First-principles data

Sc8InS4 [I4/m, no. 87]; r2SCAN; interband ε_2 at 0.5 eV: 49; interband ε_2 at 0.75 eV: 54; interband ε_2 at 1 eV: 34; interband ε_2 at 1.25 eV: 20; interband ε_2 at 1.5 eV: 14; interband ε_2 at 2 eV: 12
Ta2NbIn [P4/mmm, no. 123]; r2SCAN; interband ε_2 at 0.5 eV: 34; interband ε_2 at 0.75 eV: 28; interband ε_2 at 1 eV: 29; interband ε_2 at 1.25 eV: 32; interband ε_2 at 1.5 eV: 32; interband ε_2 at 2 eV: 24
NbRuRhAu [Pmmm]; r2SCAN; interband ε_2 at 3 eV: 30; interband ε_2 at 5 eV: 7.1
SrNb6Sn6 [P6/mmm]; r2SCAN; interband ε_2 at 3 eV: 14; interband ε_2 at 5 eV: 12
Zr3ZnN [Cmcm, no. 63]; r2SCAN; interband ε_2 at 0.5 eV: 40; interband ε_2 at 0.75 eV: 27; interband ε_2 at 1 eV: 26; interband ε_2 at 1.25 eV: 24; interband ε_2 at 1.5 eV: 21; interband ε_2 at 2 eV: 21
Sr3Ca2Mg [Cmmm, no. 65]; r2SCAN; interband ε_2 at 0.5 eV: 67; interband ε_2 at 0.75 eV: 38; interband ε_2 at 1 eV: 20; interband ε_2 at 1.25 eV: 11; interband ε_2 at 1.5 eV: 6.6; interband ε_2 at 2 eV: 4.2
Hf2TaRu5Si2 [P4/mbm, no. 127]; r2SCAN; interband ε_2 at 3 eV: 25; interband ε_2 at 5 eV: 15
La12Ru6Sn [Im-3]; r2SCAN; interband ε_2 at 3 eV: 15; interband ε_2 at 5 eV: 7.0
CoPt3 [Pmmm, no. 47]; r2SCAN; interband ε_2 at 0.5 eV: 95; interband ε_2 at 0.75 eV: 80; interband ε_2 at 1 eV: 64; interband ε_2 at 1.25 eV: 49; interband ε_2 at 1.5 eV: 39; interband ε_2 at 2 eV: 27
Ti3Ir [Fm-3m, no. 225]; r2SCAN; interband ε_2 at 3 eV: 15; interband ε_2 at 5 eV: 13
RhCuZnGa [F-43m, no. 216]; r2SCAN; interband ε_2 at 0.5 eV: 33; interband ε_2 at 0.75 eV: 17; interband ε_2 at 1 eV: 6.2; interband ε_2 at 1.25 eV: 2.9; interband ε_2 at 1.5 eV: 2.6; interband ε_2 at 2 eV: 6.1
LaRhPdIn [P-3m1]; r2SCAN; interband ε_2 at 3 eV: 11; interband ε_2 at 5 eV: 6.8